Crystal & Symmetry & Method & Remark & Energy of mixing from GeSi3O8 and GeSn3O8 in the Immm structure [meV/atom] \\
\hline
orthorhombic GeSn2SiO8 & No. 44 & DFT (PBE) & doubtful: the cell and its end members may not have kept one structure & 62.03 \\